Calculated properties

Crystal  Symmetry  System  Theory  Remark  Substitution energy [eV]
Mn4Fe3Ni5  Cm  Al substituting for Ni (Al_Ni) (site 5 of 5), 1/15 substitution  r²SCAN+rVV10  not the ground state; doubtful: it includes the strain energy of another functional's geometry  -0.3
Zn3Mo2O9  P21/m  Hf substituting for Mo (Hf_Mo) (site 2 of 2), 1/4 substitution  r²SCAN+rVV10  doubtful: it includes the strain energy of another functional's geometry  1.2
pyrochlore Nd2Sn2O7  -  S substituting for O (S_O) (next to 4 Nd), 1/28 substitution  r2SCAN  doubtful  5.7
Cu2ZnSnSSe3  P1  Cl substituting for S (Cl_S), 1/4 substitution  r2SCAN  -  0.4
Sr2Mg3Ag2  C2/m  Al substituting for Mg (Al_Mg) (next to 4 Ag and 2 Mg), 1/12 substitution  PBEsol  -  -0.1
InGeTe  R-3m  Al substituting for In (Al_In), 1/8 substitution  r²SCAN+rVV10  -  -0.2
SrPdSn3  I4mm  Ca substituting for Sr, 1 in 5  HSE06  doubtful: it includes the strain energy of another functional's geometry  0.5
W4Mo  I4/m  vanadium substituting for Mo, 1/5 substitution  rev-vdW-DF2  doubtful: it includes the strain energy of another functional's geometry  -0.4
LiHFeAsO5  P-1  P substituting for O (P_O) (site 4 of 5), 1/20 substitution  r2SCAN  not the ground state  4.9
In2AlSb3  Cmc21  Mg substituting for Al, 1 in 4  HSE06  doubtful: it includes the strain energy of another functional's geometry  -0.8
zinc-blende MgSe  F-43m  Ca substituting for Mg, 1 in 27  r2SCAN  -  -0.8
KCuO  I4/mmm  Tl substituting for K (Tl_K), 1/12 substitution  WC  -  1.6
MgZn3Se3Te  P3m1  Sb substituting for Te (Sb_Te), 1/4 substitution  r2SCAN  -  1.5
ScGe  C2/c  Sn substituting for Ge (Sn_Ge), 1/14 substitution  HSE06  doubtful: it includes the strain energy of another functional's geometry  0.7
Pb7S4Se3  P1  As substituting for Se (As_Se) (site 2 of 3), 1/6 substitution  HSE06  doubtful: it includes the strain energy of another functional's geometry  1.5
LiBa2RuO6  R-3m  Ca substituting for Li, 1 in 4  PBEsol  -  -2.1
ScTiNi  Pnma  Ta substituting for Sc (Ta_Sc), 1/8 substitution  N12  -  0.8
ferroelectric LiTaO3  -  Ru substituting for Li (Ru_Li), 1/8 substitution  PET-OMat-S (machine-learned potential)  -  5.1
InGa7Te3Se5  P3m1  Cd substituting for Ga (Cd_Ga) (site 3 of 7), 1/21 substitution  PET-OMat-S (machine-learned potential)  doubtful: it includes the strain energy of another functional's geometry  0.9
MgAgCl3  P-31m  Cu substituting for Mg, 1 in 6  MACE-MPA-0 (machine-learned potential)  -  4.3
FePd3  P63/mmc  Cu substituting for Fe (Cu_Fe), 1/6 substitution  r2SCAN  -  0.5
SnSe5  C2/m  Si substituting for Sn (Si_Sn), 1/6 substitution  PET-OMat-S (machine-learned potential)  doubtful: it includes the strain energy of another functional's geometry  0.1
YSc3Cu4  P4/mmm  Hf substituting for Sc (site 1 of 3), 1 in 12  r2SCAN  -  0.4
double perovskite Sr2AlTaO6  Fm-3m  Pd substituting for Ta, 1 in 4  r2SCAN  doubtful  11.4
A15 V3Sb  Pm-3n  Sn substituting for Sb, 1 in 8  r2SCAN  -  0.6
NaLiBa2H6  P4/mmm  Cd substituting for Na (Cd_Na), 1/4 substitution  PBEsol  -  1.1
Sr2Au3AgAl4  C222  Cd substituting for Al (Cd_Al) (site 3 of 3), 1/12 substitution  r2SCAN  -  0.3
CuFeBr3I  P1  S substituting for Br (S_Br) (site 2 of 3), 1/12 substitution  r2SCAN  -  1.4
ZrTi2Sn2S10  P3m1  N substituting for S (site 6 of 10), 1 in 30  r²SCAN+D3(BJ)  doubtful  2.8
L21 TiPd2Al  -  Mo substituting for Ti (Mo_Ti), 1/8 substitution  LDA  doubtful: it includes the strain energy of another functional's geometry  2.2
GaBAs2  P3m1  Cd substituting for Ga (Cd_Ga), 1/9 substitution  PET-MAD-S 1.6 (machine-learned potential)  -  1.5
AgCuHgSnS4  I-4  Bi substituting for Sn, 1 in 4  HSE06  doubtful: it includes the strain energy of another functional's geometry  1.7